First-principles data

1. Ta2CrB2 in P4/mbm, (100) surface, no spin: DFT-PBEsol work function Φ 4.18 eV
2. Zr2NiAs in P21/m, (111) surface, no spin: DFT (r2SCAN) work function Φ 3.80 eV
3. Fe3Au in P4/mmm, (001) surface: DFT (r2SCAN) work function Φ 4.55 eV
4. vanadium germanide VGe₂ in No. 180, (0001) surface: DFT (r2SCAN) work function Φ 4.31 eV
5. Ca2AuSi2 in C2/m, (10-1) surface: DFT (r2SCAN) work function Φ 2.77 eV
6. lanthanum tin silicide La₃SnSi in No. 65, (1 3 1) surface: DFT (r2SCAN) work function Φ 3.00 eV
7. W-Al compound W₂Al in No. 139, (1 0 5) surface: DFT (r2SCAN) work function Φ 4.36 eV
8. TaCo2B2 in I4/mmm, (103) surface, no spin: DFT (r2SCAN) work function Φ 4.69 eV
9. Zr2Mo2C3 in C2/m, (31-1) surface: DFT (r2SCAN) work function Φ 3.74 eV
10. Ni-Ir compound Ni₄Ir in No. 87, (1 2 1) surface: DFT (r2SCAN) work function Φ 5.06 eV
11. Mn-Fe-Co compound MnFe₂Co₃ in No. 123, (1 1 1) surface: DFT (r2SCAN) work function Φ 4.37 eV
12. Mg5In3 in Fmmm, (012) surface: DFT (r2SCAN) work function Φ 3.74 eV